First-principles data

With r²SCAN, we obtain for a (10-1)-oriented surface of Ca2LaRuO6 (space group Pc) (O termination above O, O and Ca, from the bulk band edges) an ionization energy of 5.2 eV.

With r²SCAN, we obtain for the dilute limit of W doping in TaGe2 (space group P6222) (remark: it replaces Ta; with a chemical potential of -0.67 eV for the replaced atom) a heat of solution from its element of 0.55 eV.

Calculations on the nitrogen–fluorine complex (N_O–F_O) in cubic Sc2O3 (space group Ia-3) with r²SCAN yield a transition level above valence band (+3/+2) of 0.85 eV, a transition level above valence band (+2/+1) of 0.77 eV, a transition level above valence band (+1/0) of 1.22 eV, a transition level above valence band (0/-1) of 4.70 eV and a transition level above valence band (-1/-2) of 4.81 eV.

Calculations on a tantalum-on-indium antisite defect in InTa(PO4)2(SO4) (space group Cc) (at the defect's most favorable μ limit) with r2SCAN with HSE06 band edges (remark: further charges may be stable) yield a formation energy with Fermi level in mid gap of -0.39 eV.

With r2SCAN+U, we obtain for Ni2AlO4 (space group Fd-3m) a calculated band gap of 0.0 eV.

Calculations on La on C's site in 3C-SiC (space group F-43m) with HSE (remark: further charges may be stable) yield a transition level above valence band (+3/+2) of 1.04 eV, a transition level below conduction band (+3/+2) of 1.19 eV, a transition level above valence band (+2/+1) of 1.73 eV and a transition level below conduction band (+2/+1) of 0.50 eV.

With HSE, we obtain for the fluorine–fluorine complex (F_i–F_i) in c-In2O3 (remark: F_i–F_i(0) can rearrange into a lower defect; F_i–F_i can rearrange into a lower defect) a transition level above valence band (0/-1) of 0.92 eV and a transition level below conduction band (0/-1) of 1.69 eV.

Calculations on a (100)-oriented surface of CH5B9Br5Cs (space group P4/nmm) (H termination above 2 Br and B) with r2SCAN+rVV10 yield a tensile surface stress averaged over directions of 0.0 N/m.

Calculations on a (0001)-oriented surface of NbS2 (space group R-3m) (S termination above Nb) with r2SCAN+rVV10 yield an outer atoms move out from slab middle (S) of 0.00 Å.

With r²SCAN, we obtain for a (010)-oriented surface of Y4RhPt3 (space group Pmm2) (Y2Pt2 termination above Y2RhPt) a work function of 3.5 eV.

With r2SCAN with HSE06 band edges, we obtain for a lithium interstitial defect in Nb9O21(PO4) (space group I-4) (at the defect's most favorable μ limit) (remark: further charges may be stable; By its imaginary polar vibration the perfect crystal would distort at 0 K, and these numbers are for the undistorted form) a formation energy with Fermi level at valence band top (charge +1) of -3.03 eV.

With r²SCAN, we obtain for a (152)-oriented surface of GaAl4P5 (space group Imm2) (GaAl4P5 termination above GaAl4P5, from the bulk band edges) an electron affinity of 4.0 eV.